uncharged 180° domain wall in a CuInP2S6-type monolayer of CuBiP2S6, started between two rows of mobile ions, two walls per 4 cells by DFT (PBEsol) (remark: not checked against measurements; the wall may be at a saddle, and functionals differ widely) => domain wall energy (negative if stripe domains are favored) -3.35 meV/Å, width of the domain wall from the steepest gradient between rows 5.6 Å, ratio of the peak polar displacement between domain walls to that of the monodomain layer 0.98